Computed values

We ran r2SCAN meta-GGA on Bi2Ca4O9 (space group P-3c1) and found that its average linear thermal expansion coefficient at room temperature is 8.4 ppm/°C, its mean CLTE, 300 K to 1000 K is 9.8 ppm/°C, its fully quasi-harmonic thermal expansion coefficient at room temperature is 8.7 ppm/°C, its mean Gruneisen coefficient γ(300 K) is 1.15, its isochoric temperature derivative of pressure at room temperature is 2.7 MPa/K and its ΔV_ZP/V_static is 0.75 % of volume.